Q: What does Kwant, on bands from HSE06 with spin-orbit coupling give for KBeSb [P63/mmc] (remark: or less, for an indirect gap, without phonons)?
A: The forward-bias peak tunneling current is -6 log₁₀ of A/cm² and the tunneling current density at 0.3 V reverse bias is -6 log₁₀ of A/cm².